According to PBEsol+DMFT, FeNiP (space group P4/nmm, No. 129) has a highest long-lived on-site d-electron moment in the paramagnetic (PM) phase of 0.815 μ_B, an instantaneous d-shell moment (maximum over sites) of 1.861 μ_B and a QP mass enhancement of 1.945.